Simulation summary

When a C atom (bonded to 2 H and 2 C; one of 2 alike) of intact adsorbed trimethyl(pyrrolidino)silane on dehydrated amorphous SiO2 with strained, exposed Si sites and 1.4 free OH/nm² (coverage 0.69 per nm²) is calculated with PBEsol ΔSCF on r2SCAN+rVV10 geometries (remark: not checked against measurements; one small patch, and a learned potential made the glass; the surface is metastable, as it has a lower form), the core-level C 1s binding-energy shift (relative to C bonded to 2 H and 2 C in gaseous SiMe3(NC4H8)) is 0.26 eV.